First-principles data

Task: estimate the DFT (PBEsol) result for the (11-20) surface of Cd2PCl (space group P3m1) (4.3 Å film).
Answer: surface energy per unit area 0.19 J/m²

Q: What does DFT (PBE) give for MoN7W6 (space group Cm)?
A: The density of states N(E) averaged over approximately EF ± 0.4 eV is 0.526 states/eV per atom.

Task: estimate the DFT (PBE) result for the (11-20) surface plane of rhombohedral tetraaluminium tricarbide (space group R-3m) (8.4 Å film).
Answer: electron affinity χ 3.78 eV

Task: estimate the MACE-MPA-0 (machine-learned potential) result for the (010) surface plane of Cu3Ni (space group C2/m) (7.5 Å film).
Answer: surface energy per unit area 1.73 J/m²